First-principles data

PET-MAD-S 1.6 (machine-learned potential) predicts that Li₃Lu₃SeS₅ [Cm] has a formation energy of -2.1 eV per atom.

HSE06+D3(BJ) gives the neutral hydrogen self-interstitial in TaS₂H [R3m] (28 atoms per supercell) a computed widest gap near the Fermi level of 2.131 eV and a computed gap between filled and empty levels of 0.000 eV.

DFT-r2SCAN gives iridium incorporated on the rhodium sublattice in Nb₆MnRh [Pm3̄] (1 out of 4) a density of states within about 0.4 eV of the Fermi level of 0.821 states/eV per atom.

DFT-r2SCAN gives RhPt₂Al₄ [R3̄m] a lattice constant a of 4.219 Å, a lattice constant c of 20.54 Å, a density of 9.454 g/cm³, a mean distance to the nearest neighbour of 2.538 Å and a shortest distance between two atoms of 2.513 Å.

DFT-PBEsol gives In₂PBi(110) [I4̄2d] (d_slab = 4.5 Å) a computed smallest direct gap of 1.461 eV.

r2SCAN+D3(BJ)-ATM predicts that S substituting for O (site 7 of 8) in CaLa3Ti4O12 [Pm] (1 in 24) has a density of states within about 0.4 eV of the Fermi level of 0.389 states/eV per atom.

DFT-PBEsol predicts that Nb₃Ni₅Sb₅ [C2] has an electron effective mass of 0.78 electron masses.

DFT-r2SCAN gives the (100) surface of TiPdAu2 [Pmmn] (4.7 Å film) a mean distance to the nearest neighbour of 2.596 Å, a distance between the film's outermost nuclei of 2.677 Å and a shortest distance between two atoms of 2.460 Å.

DFT (LDA) gives a neutral indium-on-phosphorus antisite defect (site 3 of 3) in In₅AlN₃P₃ [P3m1] (36 atoms per supercell) a density of states within about 0.4 eV of the Fermi level of 0.162 states/eV per atom.

DFT-r2SCAN gives Fe₁₂Ir₂AlSn [P2/m] a formation energy of -0.1 eV per atom.

optB86b-vdW predicts that Ge substituting for Sb in KMgSbCl6 [P312] (25% Ge) has a net spin moment of the cell of 1.002 μB and a largest spin moment on one atom of 0.274 μB.

DFT-r2SCAN predicts that Cs2AlH4F [P4/mmm] has an elastic constant C33 of 67.48 GPa, an elastic constant C44 of 17.87 GPa, an energy of mixing from Cs2AlF5 and Cs2AlH5 in the P4/mmm structure of 19.73 meV/atom, a Poisson's ratio (Hill average) of 0.231, a longitudinal speed of sound in a polycrystal of 3.561 km/s and a transverse speed of sound in a polycrystal of 2.107 km/s.

DFT-r2SCAN gives Ta₂NbWC₄(110) [P4mm] (d_slab = 11.1 Å) a work function of 3.8 eV.

HSE06+D3(BJ) gives VPtS4 [C2/m] a computed band gap of 0.0 eV.

DFT-HSE06 gives ζ-Ti₄N₃ a computed band gap of 0.0 eV.

PET-OMat-S (machine-learned potential) gives the (11-20) surface of Hf4SnC2Se [P-6m2] (8.4 Å film) a surface energy of 1.9 J/m².